RPBE run on a single Sb adatom at a close-packed step of Au(100) finished: E_step − E_terrace (adatom at the lower step edge) = 0.163 eV
RPBE run on single Nb atom adsorbed at the B step edge (triangular microfacet) of Pd(111) (remark: the adatom is metastable, as it's lower once it enters or rearranges the surface; the slab's magnetism may be an artefact) finished: E_step − E_terrace (adatom at the lower step edge) = -1.341 eV
RPBE run on single Ti atom adsorbed at the B step edge (triangular microfacet) of Pt(111) (remark: the adatom is metastable, as it's lower once it enters or rearranges the surface) finished: E_step − E_terrace (adatom at the lower step edge) = -0.676 eV
r2SCAN+rVV10 run on single Pt adatom at a close-packed step of Ir(100) finished: E_step − E_terrace (adatom at the lower step edge) = -0.306 eV
PBEsol run on isolated Al adatom at the A-type step (square microfacet) of Ti(0001) finished: E_step − E_terrace (adatom at the lower step edge) = -0.576 eV
RPBE run on a single Ti adatom at a close-packed step of V(110) finished: E_step − E_terrace (adatom at the lower step edge) = -0.706 eV
RPBE run on a single Ta adatom at a B step (with a triangular microfacet) of Ru(0001) finished: E_step − E_terrace (adatom at the lower step edge) = -0.671 eV
r2SCAN+rVV10 run on isolated Co adatom at the A-type step (square microfacet) of Mg(0001) (remark: the adatom is metastable, as it's lower once it enters or rearranges the surface) finished: E_step − E_terrace (adatom at the lower step edge) = -0.887 eV
RPBE run on single Ag atom adsorbed at the B step edge (triangular microfacet) of Os(0001) finished: E_step − E_terrace (adatom at the lower step edge) = -0.230 eV